hydroxylated α-cristobalite SiO$_{2}$(101) with 4.9 single silanols per nm², reaction O-HfCl3* + O → O-HfOCl2* + Cl (ligand's substitution by a radical; following O-H* + HfCl4 → O-HfCl3* + HCl; the grafted Hf is bonded to one O and one OH of the surface), lateral cell area of 1.63 nm²; r2SCAN+rVV10 (remark: not checked against measurements); reaction energy from separated reactants to separated products 0.12 eV